{"formula": "GaB₂NSb₂", "sg": "P3m1", "xc": "DFT-PBEsol", "B0 [GPa]": 103}
{"formula": "InPdTi₆", "sg": "Pm3̄", "xc": "PET-OMAD-S (machine-learned potential)", "B0 [GPa]": 121}
{"formula": "Al₂InP₂As", "sg": "Cm", "xc": "PET-OMAD-S (machine-learned potential)", "B0 [GPa]": 72}
{"formula": "Al₄C₂SSe", "sg": "I4̄", "xc": "DFT-PBEsol", "B0 [GPa]": 111}
{"formula": "ZnPbSSe", "sg": "P3m1", "xc": "DFT-PBEsol", "B0 [GPa]": 54}
{"formula": "Pt4NbW3", "sg": "I4/mmm", "xc": "PET-MAD-S 1.6 (machine-learned potential)", "B0 [GPa]": 266}
{"formula": "Cs₆OTe₂", "sg": "P3̄m1", "xc": "PET-OMat-S (machine-learned potential)", "B0 [GPa]": 12}
{"formula": "NiAgCu3", "sg": "R3m", "xc": "EAM (force field)", "B0 [GPa]": 118}
{"formula": "AgCuSc₂Se₄", "sg": "Cm", "xc": "DFT-PBEsol", "B0 [GPa]": 57}
{"formula": "RbCsN₃I", "sg": "P42₁2", "xc": "DFT-PBEsol", "B0 [GPa]": 15}
{"formula": "Mg4PdAg", "sg": "P4/mmm", "xc": "N12", "B0 [GPa]": 63}
{"formula": "SnPdNi₂", "sg": "P6₃/mmc", "xc": "PET-OMat-S (machine-learned potential)", "B0 [GPa]": 143}
{"formula": "ordered InI₀.₅Cl₀.₅", "sg": "C2/m", "xc": "DFT (r2SCAN)", "remark": "doubtful: it relaxed to a cell whose proportions differ from the given one's by over 8%", "B0 [GPa]": 11}
{"formula": "In5GaP6", "sg": "P31m", "xc": "DFT-PBEsol", "B0 [GPa]": 69}
{"formula": "Al₃Rh₂Mn", "sg": "P4/mmm", "xc": "hybrid DFT (HSE06)", "remark": "doubtful", "B0 [GPa]": 143}
{"formula": "InTiSeS", "sg": "R3m", "xc": "DFT-PBEsol", "B0 [GPa]": 48}